With r2SCAN, we obtain for Pt2Co5 (#12) a ρλ along the worst axis of 9.73 ×10⁻¹⁶ Ω m² and a spin polarization P of the electric current of 46 %. With r2SCAN, we obtain for Ce4AsS3 (#139) a mean atomic volume of 25.5 Å^3/atom.